With r2SCAN meta-GGA, we obtain for ZrN (space group Fm-3m) (in tension along [211], other stresses relaxed) a deformation energy ΔE at 15% strain in tension of 233.6 meV/atom, a deformation energy ΔE at 16% strain in tension of 258.3 meV/atom, a deformation energy ΔE at 17.5% strain in tension of 295.1 meV/atom and a deformation energy ΔE at 20% strain in tension of 354.6 meV/atom.